{"compound": "reaction Cr(CO)5(PF3)(g) + e⁻ → Cr(CO)5(g) + PF3⁻(g)", "method": "B2GP-PLYP-D3(BJ)//ωB97X-D3(BJ)", "remark": "not checked against measurements", "thermochemical threshold at 0 K [eV]": 2.41}